Computed values

When the mean line of the regular Ga atoms inside the β-Ga2O3 in a stack of a-SiO2 on (-201)-oriented β-Ga2O3 is calculated with PBEsol on HSE06 geometries (remark: one small model of the interface), the 1σ site-to-site variation in initial-state ΔBE(Ga 2p) is 0.15 eV.

When the gas-phase dissociative ionization e⁻ + SiBr(NMe2) → Si(NMe2) + Br⁺ + 2 e⁻ is calculated with r²SCAN-D4//ωB97X-D3(BJ) (remark: not checked against measurements), the reaction threshold energy from thermochemistry at 0 K is 15.61 eV.

When dissociative electron ionisation of an isolated CHF2Br molecule giving neutral CHFBr, F⁺ and 2 outgoing electrons is calculated with CCSD(T)//ωB97X-D3(BJ), the reaction threshold energy from thermochemistry at 0 K is 22.34 eV.

We ran r²SCAN+rVV10 on TiI4 adsorbed on a-SiO2 with a surface OH coverage of 4.1 per nm² (1.45 nm² of surface per supercell) (remark: one patch of a glass that a learned potential made; the slab has a lower form) and found that its shortest distance from the molecule's Ti to the surface's O is 2.20 angstrom, its maximum Ti-I bond elongation upon adsorption is 7 % and its net QTAIM (Bader) charge of the adsorbed species is -0.02 e.

When the third transition state in the aqueous cleavage of the B-O bond of B(OH)2-OSi(OH)3 (a cluster model of borosilicate glass) by HCl (3 further explicit waters, etchant at 1 mol/L, its parts already together, associative path; at this point: B-O breaks) is calculated with B3LYP-D4/C-PCM, the interatomic distance r(B-O) for the bond to the departing group is 1.985 angstrom and the imag. freq. (abs. value) is 219 cm⁻¹.

When the gas-phase reaction Hf(CH3)2Cp2 + Si(O)(OSiH3)2 → Hf(OSi(OSiH3)2(cyclo[CHCHCHCHCH]))(CH3)2Cp (second reactant: a molecular model of a silanone, which is an Si=O; surface modeled: silica) is calculated with r²SCAN-D4//ωB97X-D3(BJ) (remark: not checked against measurements), the ΔH‡(298 K) relative to separated reactants on the singlet surface is -13.3 kJ/mol.

We ran r²SCAN + transition-state theory on oxygen vacancy in 2:1:1 amorphous In-Ga-Zn oxide (In:Ga:Zn cation ratio) (171-atom model no. 1) (remark: a learned potential made the glass; not checked against measurements; corrected for the glass's own relaxation) and found that its log10 D (cm²/s) at 100 °C, E_F at the CBM, with trapping in charge state 0 is -20.7, its log10 D (cm²/s) at 200 °C, E_F at the CBM, with trapping in charge state 0 is -16.6, its log10 D (cm²/s) at 300 °C, E_F at the CBM, with trapping in charge state 0 is -13.8 and its log10 D (cm²/s) at 400 °C, E_F at the CBM, with trapping in charge state 0 is -11.9.

When an O atom (of a hydroxyl; neighbours Ga at 2.01 Å (which has 4 O), Zn at 2.07 Å (4 O), In at 2.27 Å (5 O); H at 1.013 Å; 1.01 Å from the defect) at interstitial H (charge +1; as a hydroxyl; nearest metals Ga at 2.4 Å, In at 2.6 Å, In at 2.6 Å, Zn at 2.7 Å and Zn at 2.9 Å) in amorphous In-Ga-Zn oxide (In:Ga:Zn = 1:3:6) is calculated with r2SCAN meta-GGA (remark: not checked against measurements; a learned potential made the glass; without the cell's charged background, about 0.2 eV higher per unit of positive charge; with the core hole its sign may differ), the initial-state ΔBE(O 1s) vs. the O mean in the defect-free film is 1.06 eV and the initial-state oxygen 1s core-electron binding energy minus that of the same atom without the defect is 1.57 eV.

When polar Pca2₁ ZrO2 containing Al on 6.25% of cation sites together with compensating O-site vacancies on 1.56% of O sites (+1% biaxial strain relative to the polar phase's (111) plane, lowest-energy orientation for this phase, one Zr30Al2O63 SQS cell) is calculated with DFT (PBEsol) (remark: not checked against measurements), the computed bandgap (counting any defect levels) is 3.54 eV.

We ran ωB97X-D3(BJ) on gaseous WClBr4 (name: tetrabromochlorotungsten) and found that its largest bromine–tungsten–chlorine bond angle is 120 degrees.

When a Zn atom (bonded to 4 O; 3.92 Å from the defect) at an O vacancy (charge +2; the missing O was bonded to 4 Zn; nearest metals Zn at 2.1 Å, Zn at 2.5 Å, Zn at 2.6 Å, Zn at 2.7 Å and Zn at 3.7 Å) in a-InZnO (In:Zn = 1:5) is calculated with HSE06 on r²SCAN geometries (remark: such values missed their lab check; a learned potential made the glass; includes a lasting rearrangement of the glass), the ⁶⁷Zn quadrupolar coupling constant C_Q is -20.8 MHz.

We ran r²SCAN+rVV10 on the band of the rock of CH3 bonded to Si (the highest in wavenumber of 3 such; 3 modes per cell) at the reacting site after the step O-H* + SiMe3(NMe2) → O-SiMe3* + HNMe2 on hydroxylated m-ZrO2(-111) (4.5 μ-OH per nm²) (computational cell 1.3 nm² in area) (remark: the product may have lower forms) and found that its relative contribution of the named vibration to the band is 72 %.